{"formula": "Si4O5N2-covered Si(001)", "case": "Si atom (bonded to 1 O at 1.64 Å, 2 N at 1.77 to 1.79 Å and 1 Si at 2.56 Å; 1.4 Å from the defect's centre; 2.0 Å into the amorphous Si4O5N2 from the interface) at an O vacancy (charge 0; 2.7 Å into the amorphous Si4O5N2 from the interface) in a stack", "xc": "r²SCAN ΔSCF on HSE06 geometries", "remark": "atoms' shifts narrowly missed their lab check; one small model of the interface; the frozen core made Si's shifts 12% too large in test molecules; includes this model's interface dipole", "silicon 2p core-electron binding energy relative to its average inside the Si with the defect absent [eV]": 2.98}
{"formula": "amorphous Al2O3 on amorphous SiO2", "case": "Si atom (bonded to 3 O at 1.63 to 1.71 Å and 1 Al at 2.39 Å; 1.5 Å from the defect's centre; 0.3 Å into the amorphous Al2O3 from the interface) at an O vacancy (charge 0; 0.6 Å into the amorphous Al2O3 from the interface) in a stack", "xc": "HSE06 ΔSCF", "remark": "atoms' shifts narrowly missed their lab check; one small model of the interface; the frozen core made Si's shifts 12% too large in test molecules; includes this model's interface dipole", "Si 2p binding energy shift relative to the average inside the defect-free amorphous SiO2 [eV]": -1.73}
{"formula": "SiO2 on 3C-SiC(001)", "case": "mean line of the regular Si atoms inside the amorphous SiO2 in a stack", "xc": "HSE06 ΔSCF", "remark": "one small model of the interface; the frozen core made Si's shifts 12% too large in test molecules; includes this model's interface dipole", "core-level Si 2p binding-energy shift (relative to the mean line inside the 3C-SiC) [eV]": 2.48}
{"formula": "4H-carborundum", "sg": "P63mc, No. 186", "case": "V_C-H_i pair, 4H polytype, charge +3, on the C site with 4 Si at 1.89 Å, atom: Si with 3 C at 1.82 Å, 2.2 Å from the defect", "xc": "PBEsol ΔSCF on r²SCAN geometries", "remark": "such values missed their lab check; the frozen core may make Si's shifts 10 to 20% too large", "Si 2p core-level shift relative to the same site in the perfect crystal [eV]": 1.59, "Si 2p core-level binding energy shift relative to the average over Si sites in the perfect crystal [eV]": 1.61}